{"compound": "HCOO adsorbed on Ru(0001) precovered with 0.6 cymene per nm²", "system": "1.59 nm² cell, cymene: p-cymene", "method": "rev-vdW-DF2", "remark": "this method missed its lab check on clean surfaces", "reaction energy to form it from the gases H2O, CH4 and H2 [eV]": 0.65}